Calculated properties

HfAgZn (P-6m2) by r2SCAN -> electronic DOS in a window of about ±0.2 eV centered on the Fermi energy 0.558 states/eV per atom, mean Fermi velocity ⟨v_F⟩ 5.212 10⁵ m/s
Sr2ZnNAs (P21/m), (100) surface, 13.0 Å film by HSE06 -> surface energy 0.6 J/m^2
La₄Pt (I4/m, tetragonal) by HSEsol -> electronic DOS in a window of about ±0.4 eV centered on the Fermi energy 1.036 states/eV per atom
Mg₃Pd₃Ga₂ (Cmcm, orthorhombic) by r2SCAN -> a 4.184 Å, b 9.935 Å, length of lattice vector c 13.11 Å, D_calc 6.481 g/cc, mean nearest-neighbor separation 2.591 Å, shortest nearest-neighbor distance 2.506 Å
Fe₂Rh₂Pt₅ (010) (Fmmm, orthorhombic), d_slab = 11.4 Å by PET-OMat-S (machine-learned potential) -> surface energy 2.0 J/m^2
Ca₈BiSbTe₄Br₂ (C222, orthorhombic) by r2SCAN -> volume 32 Å3/atom
infinite-layer SrCuO₂ (P4/mmm, tetragonal), substitutional platinum impurity at the copper site, 1 in every 8 substituted by PBEsol+DMFT -> maximum long-time d-shell magnetic moment in the paramagnetic phase 0.022 Bohr magnetons, instantaneous d-shell moment (maximum over sites) 0.871 Bohr magnetons
Y3PdAg2 (P-3m1) by r2SCAN+SOC -> electronic DOS in a window of about ±0.2 eV centered on the Fermi energy 0.619 states/eV per atom
MnAu4Al2 (I4/mmm), neutral Mn interstitial, 28-atom cell by PBEsol -> max. displacement of host atoms 0.069 Å
Pd₂Sn₃ (0001) (P6₃/mmc, hexagonal), d_slab = 19.5 Å by r2SCAN -> mean nearest-neighbor separation 2.721 Å, film thickness measured between the outermost atomic centers 17.62 Å, shortest nearest-neighbor distance 2.661 Å
MgCdZn₂O₄ (P2/m, monoclinic), neutral cadmium on the magnesium site, 32-site supercell, all Δμ = 0 relative to the elemental phases by r2SCAN -> defect formation enthalpy ΔH_f 3.3 eV
Sc₅Sn₂Sb (I4/mcm, tetragonal), neutral vacancy on the scandium sublattice (11-fold site), 32 atoms per supercell by BLYP (remark: doubtful: the average over energy may be far from the value at the Fermi level itself, and can even change the other way) -> electronic DOS in a window of about ±0.4 eV centered on the Fermi energy 1.149 states/eV per atom
Sc2PdZn5 (P21/m), neutral Zn vacancy (10-fold site), 32-atom cell, from the pure elements by MACE-MPA-0 (machine-learned potential) -> defect formation enthalpy ΔH_f 0.2 eV
gamma-InSe, substitutional carbon impurity at the indium site (site 2 of 2), 1 in every 14 substituted by rVV10 -> theoretical electronic gap between occupied and empty levels 0.000 eV
BeCd₂SeTe₂ (100) (I4̄m2, tetragonal), d_slab = 8.5 Å by MS0 -> surface energy 0.3 J/m^2
Ni₄TiSi₃ (Cmm2, orthorhombic) by SOGGA -> theoretical E_g 0.0 eV
Zr2Ta3C5 (I4/mmm), (110) surface, 9.1 Å film by r2SCAN -> WF 3.4 eV
Sr₂PtI (P2₁/m, monoclinic), neutral vacancy on the strontium sublattice (7-fold site), 32-site supercell, all Δμ = 0 relative to the elemental phases by r2SCAN -> defect formation enthalpy ΔH_f 1.6 eV
VMnCo₄Ga₂ (R3̄m, rhombohedral) by PBEsol -> electronic DOS in a window of about ±0.4 eV centered on the Fermi energy 0.575 states/eV per atom, spin polarization P close to the Fermi level 56.75 %, maximum atom-resolved spin moment 2.943 Bohr magnetons
CsKNa₂Te₂ (101̄0) (P3̄m1, trigonal), d_slab = 18.5 Å by PBEsol -> surface energy 0.5 J/m^2
TiW₆ (R3̄m, rhombohedral), neutral tungsten on the titanium site, 28-atom host supercell, Ti-rich regime by vdW-DF3-opt2 (remark: doubtful: it includes the strain energy of another functional's geometry) -> defect formation enthalpy ΔH_f 0.6 eV
Cs₂CuMnI₂Cl₄ (Fmmm, orthorhombic) by TM -> net spin moment 0.4 Bohr magnetons per atom
V₈GaC₄ (P1̄, triclinic), neutral vacancy on the vanadium sublattice (site 1 of 4), 26-site supercell, all Δμ = 0 relative to the elemental phases by LDA (remark: doubtful: it includes the strain energy of another functional's geometry) -> defect formation enthalpy ΔH_f 4.2 eV
BaSO₄ (Pnma, orthorhombic) by PBEsol -> ΔH_f -2.4 eV/atom [lab value: formation enthalpy = -1473 kJ/mol (barite, 298 K)]